According to DFT-LDA, the neutral point defect As_Ti in orthorhombic ordered Zr₀.₅Ti₀.₅AsTe [Imm2, orthorhombic] (cell size N_atoms = 30) has a density of states within about 0.4 eV of the Fermi level of 0.347 states/eV per atom.